Computed values

hexagonal FeNb4S8 (P6_3/mmc) / r2SCAN / C11 205 GPa / C12 58.9 GPa / C13 31.4 GPa / C33 114 GPa / C44 45.1 GPa
triclinic Cd2(BO3)(OH)·H2O (P1) / HSE06 / computed E_gap 3.56 eV
orthorhombic Y2ScIrGa3Ge2 (Amm2) / r2SCAN / imaginary part of the interband dielectric function at 3 eV 21 / imaginary part of the interband dielectric function at 5 eV 9.4
cubic Ag3ZrTe4 (P-43m) / r2SCAN+rVV10 / E_f -0.36 eV atom⁻¹
Hf2TaSi2 (P4/mbm) / r2SCAN / NN Si–Si separation 2.41 angstrom / shortest Hf–Si distance 2.66 angstrom / shortest Ta–Si distance 2.68 angstrom
monoclinic PdTi2S4 (C2/m) / r2SCAN / C11 143 GPa / C12 65.7 GPa / C13 58.4 GPa / C22 169 GPa / C23 47.8 GPa / C33 143 GPa
sarcopside-type Ni3(PO4)2 (P21/c) / r2SCAN+U / bulk modulus K 113 GPa
Au2SnTe3 (Imm2) / r2SCAN+rVV10 / reflectivity (450 nm) 36 % / reflectivity (550 nm) 34 % / reflectivity (633 nm) 34 % / reflectivity (650 nm) 34 %
tetragonal ScIr2SiB (I4mm) / r2SCAN / E_f -0.93 eV atom⁻¹
triclinic Lu4Zr3O12 (P1) / r2SCAN / bulk modulus K 185 GPa
X1-neodymium monosilicate / r2SCAN / average Bader charge of Nd 2.25 e / average Bader charge of Si 3.30 e / average Bader charge of O -1.56 e
monoclinic SrZnGa (C2/m) / r2SCAN / real part of the dielectric constant at a wavelength of 633 nm 2.0 / absorptive part ε_2 of the complex permittivity for 633 nm light 24
orthorhombic La2Co5Ga4 (Fmmm) / r2SCAN / bulk resistivity times mean free path along the axis where the product is largest 35.4 ×10⁻¹⁶ Ω m² / transport spin polarization P_t 36 %
orthorhombic Ca3Pt2Ge3 (Cmcm) / r2SCAN / imaginary part of the interband dielectric function at 0.5 eV 46 / imaginary part of the interband dielectric function at 0.75 eV 25 / imaginary part of the interband dielectric function at 1 eV 26 / imaginary part of the interband dielectric function at 1.25 eV 18 / imaginary part of the interband dielectric function at 1.5 eV 12 / imaginary part of the interband dielectric function at 2 eV 12
orthorhombic NH4FrF2 (Pnma) / r2SCAN / effective mass of electrons 0.45 m0
orthorhombic Mg2Ni2Zn (Immm) / r2SCAN / C11 158 GPa / C12 98.9 GPa / C13 58.7 GPa / C22 169 GPa / C23 57.3 GPa / C33 118 GPa
orthorhombic Cs2AuVS4 (Fddd) / r2SCAN+rVV10 shifted to the HSE06 gap / computed offset of the absorption onset above the band gap 0.14 eV / photon energy at which the direct absorption coefficient reaches 10 μm⁻¹ 2.53 eV / direct absorption coefficient at 589 nm 2.1 per μm / maximum theoretical PV efficiency for a 0.5-micrometer-thick absorber (direct absorption only) 19.1 %
Ca2Pd4GaSb3 (P-4m2) / r2SCAN / computed E_gap 0.00 eV
C4H10Hg2O6P2 (P21/c) / r2SCAN+rVV10 / E_f -0.84 eV atom⁻¹
tetragonal YFe9Al2 (P4/mbm) / r2SCAN / average Bader charge of Y 1.67 e / average Bader charge of Fe -0.38 e / average Bader charge of Al 0.86 e
tetragonal RuRhSn4 (I4/mcm) / r2SCAN / partial DOS of Ru 4d states at E_F per eV and Ru atom 0.66 / partial DOS of Rh 4d states at E_F per eV and Rh atom 0.50 / partial DOS of Sn 5s states at E_F per eV and Sn atom 0.063 / partial DOS of Sn 5p states at E_F per eV and Sn atom 0.27
CaRh2Al8 (Pbam) / r2SCAN / mean Bader atomic volume of calcium 14.0 Å3 / mean Bader atomic volume of rhodium 36.5 Å3 / mean Bader atomic volume of aluminum 12.7 Å3
tetragonal Ta2RuAu (I4/mmm) / r2SCAN / partial DOS of Ta 5d states at E_F per eV and Ta atom 0.85 / partial DOS of Ru 4d states at E_F per eV and Ru atom 0.58 / partial DOS of Au 5d states at E_F per eV and Au atom 0.084
monoclinic Y4BiSb2Se (P2/m) / r2SCAN+rVV10 / shortest Y–Sb distance 3.03 angstrom / shortest Y–Se distance 3.03 angstrom / shortest Y–Bi distance 3.08 angstrom